First-principles data

According to RPBE on r2SCAN geometries, vacancy-mediated migration of Mo in tungsten disilicide (WSi₂) [I4/mmm] (on the W sublattice, in a pair with one W vacancy) (remark: not checked against measurements; a structure wasn't relaxed in its final electronic state; an upper bound; activation energies built on it missed their lab check) has an Em in the (001) plane of 6.60 eV, an upper bound on the migration barrier for three-dimensional diffusion of 9.24 eV and a maximum saddle-point energy of the dopant-moving jumps, with the lowest dopant–vacancy pair as zero of 6.48 eV. At the HSE06//r2SCAN+rVV10 level, the removal of one surface atom as TiCl4(g) on initially bare rutile TiO2(110), after replacing 2.6 O per nm² by 2 Cl each (1.15 nm² cell) (remark: not checked against measurements; a rebuilt layer, which a real surface needn't reach; an upper bound; sensitive to the slab's thickness) shows a ΔE_rem (minimum over sites found, any ligands supplied by the surface) of 2.95 eV. According to PBEsol, anti-site disordering in niobium trialuminide (Al₃Nb) [I4/mmm] (D0₂₂-type, Bragg-Williams order parameter 0.89, ordered: 1, random: 0) has an RMS atomic displacement from lattice sites of 0.05 Å and a largest principal strain against the perfect crystal at equal volume (in any cell, uncertain by up to 2 points) of 1.2 %. According to r2SCAN, Ge (Fd-3m) with Te on 1.56% of the Ge sites (6.8×10²⁰ cm⁻³) (periodic array of neutral dopants, at the undoped r2SCAN lattice, no spin-orbit coupling, conduction band edge taken at L) (remark: not checked against measurements; the sampled k-points may miss some valleys) has an EF − EC (undoped host with the same number of electrons in jellium) of 0.526 eV. According to rev-vdW-DF2, the elementary step AlI₂* + CuI* → AlI₃* + Cu* on Al-terminated θ-CuAl₂(001) (remark: this method puts whole depositions too far uphill; the surface itself rearranges) has a ΔE_rxn (species adsorbed separately) of 0.34 eV. According to r2SCAN+rVV10//PBE0-D3(BJ), the gas-phase reaction Rh(CH2CHCHCH2)Cp → Rh(CH2CHCHCH2) + Cp (remark: not checked against measurements) has a heat of reaction, ΔH, at 298 K of 440.9 kJ mol⁻¹. At the harmonic transition-state theory on RPBE//rev-vdW-DF2 level, *SiFN(CH₃)₂ → *SiN(CH₃)₂ + *F on C54-TiSi₂(111) (Si-terminated) shows a log10(k1/s⁻¹), forward step, T = 200 °C of 7.1, a log10(k1/s⁻¹), forward step, T = 300 °C of 8.3, a log10(k1/s⁻¹), forward step, T = 400 °C of 9.2 and a log10 of the reverse rate constant in s⁻¹ at 300 °C, per site at unit coverages of 9.4. At the r2SCAN level, V_O near the a-HfO₂/a-InGa₃Zn₂O₈ interface (z = 1.0 Å into amorphous HfO₂, with z = 0 at interface 1) (remark: one site in one model; one charge is only metastable; includes a wider rearrangement of the stack; a lower structure may be missing; the same calculation in HSE06 missed its lab check) shows a thermodynamic transition level ε(+2/+1) relative to the valence band maximum of amorphous InGa₃Zn₂O₈ of 4.01 eV and a thermodynamic transition level ε(+2/0) relative to the valence band maximum of amorphous InGa₃Zn₂O₈ of 3.55 eV. According to a collision-limit estimate on PBE0-D3(BJ), the gas-phase reaction ZrH2 → ZrH + H (remark: not checked against measurements; a ground state's spin is unsure; spin-orbit coupling is treated only roughly) has a log10(k∞,max/s⁻¹) at 200 °C of -15.7, a log10(k∞,max/s⁻¹) at 300 °C of -10.3 and a log10(k∞,max/s⁻¹) at 400 °C of -6.4. According to r2SCAN+rVV10, benzaldehyde adsorbed on bare Cu(111) (non-dissociative adsorption, θ = 1.14 nm⁻²) has an E_def(surface) of 0.15 eV, a deformation energy of the adsorbate of 0.38 eV, an interaction energy of the deformed adsorbate and surface of -1.57 eV and a nonlocal correlation contribution to the adsorption energy (dispersion) of -0.76 eV. At the transition-state theory on optB88-vdW//r2SCAN+rVV10 level, 1,3-diisopropylimidazol-2-ylidene adsorbed on a-Si₃N₄ with 4.3 NH₂/nm² and 4.3 NH/nm² (slab cell with a surface area of 2.33 nm²) (remark: not checked against measurements; one patch of a glass that a learned potential made; the slab has a lower form) shows an Arrhenius activation energy Ea,des for desorption of the intact molecule, T = 250 °C of 1.17 eV, a lg(k_des/s⁻¹), molecular desorption, T = 150 °C of 3.6, a lg(k_des/s⁻¹), molecular desorption, T = 250 °C of 6.3, a lg(k_des/s⁻¹), molecular desorption, T = 350 °C of 8.1 and a lg(k_des/s⁻¹), molecular desorption, T = 450 °C of 9.4. According to r2SCAN + Landauer transport, the phosphorus-containing [11̄0] symmetric tilt boundary Σ11(332) in bcc molybdenum (interstitial solute, N/A = 4.3 nm⁻²) (remark: this method missed its lab check on pure metals' clean boundaries; the solute changed the boundary's structure; may not be converged) has a ΔγGB (specific resistance change from the clean GB) of 0.335 fΩ m², a resistance-area product of 1.25 fΩ m², a 1 − T̄ (T̄ = mean electron transmission probability) of 60.1 % and a Landauer conductance per unit area of 0.4809 ×10¹⁵ S/m².